Simulation summary

## LaSnO in P4/nmm
r2SCAN results
ρ: 6.19 g/cc
decomposition energy (negative if stable): 42 meV per atom
cohesive energy E_c: 5.66 eV/atom
density of states at the Fermi level: 0.24 per eV per atom